Simulation summary

When orthorhombic CaGeSe2 (Pnma) is calculated with r2SCAN+rVV10, the elastic shear modulus is 14 GPa and the Young's modulus E is 36 GPa. When perovskite EuLiH3 is calculated with r2SCAN, the density ρ is 5.22 g cm⁻³, the energy relative to competing phases is -8 meV per atom, the E_coh is 2.76 eV/atom and the D(E_F) is 0.04 per eV per atom. When tetragonal InNaTe2 (I4/mcm) is calculated with HSE06+D3, the theoretical bandgap is 1.3 eV. We ran HSE06 on tetragonal VLi2SiO5 (P4/nmm) and found that its theoretical bandgap is 4.0 eV. When the monoclinic AlAgSeS (2 0 -1) surface (Cc) is calculated with r2SCAN+rVV10, the surface energy per unit area is 0.6 J m-2. When orthorhombic K3SeI (Pnma) is calculated with r2SCAN+rVV10, the enthalpy of formation is -1.4 eV/atom. We ran r2SCAN+rVV10 on orthorhombic Pr3NSe3 (Pnma) and found that its electron effective mass for density of states calculations is 0.62 m_e, its hole DOS mass is 0.95 m_e, its smallest vertical gap to the next band up among states near the conduction band edge is 0.24 eV, its effective electron mass m_n* in the direction of lowest mass is 0.28 m_e, its maximum directional electron effective mass is 1.08 m_e and its absolute CBM offset between spin channels is 0.00 eV. When the rhombohedral Cr2Ta2C3 (10-17) surface (R-3m) is calculated with r2SCAN, the surface energy per unit area is 1.8 J m-2. We ran r2SCAN on the (110) surface of Sc2NiIr5B2 (P4/mbm) (no spin) and found that its surface energy per unit area is 2.4 J m-2. We ran r2SCAN+rVV10 on Nd4AlSe3 (I4/mmm) (remark: 94% if the elements aren't told apart) and found that its proportion of the equilibrium particle surface occupied by the dominant facet type is 62 %. When Cu9Au5 (C2/m) is calculated with r2SCAN, the enthalpy of formation is 0.0 eV/atom. When the hexagonal IrNiZr (10-10) surface (P6_3/mmc) (without spin polarization) is calculated with r2SCAN, the surface energy per unit area is 2.1 J m-2.